Computed values

Ca2Y2O5 (P63mc) by DFT-HSE06 => calculated energy gap 5.37 eV
AlSF (P3m1) by DFT-r2SCAN => calculated energy gap 4.93 eV
La2Th2O7 (Fd-3m) by r2SCAN+rVV10 => calculated energy gap 2.49 eV
CaThGe3O9 (R-3) by DD-r2SCANH with spin-orbit coupling => calculated energy gap 7.29 eV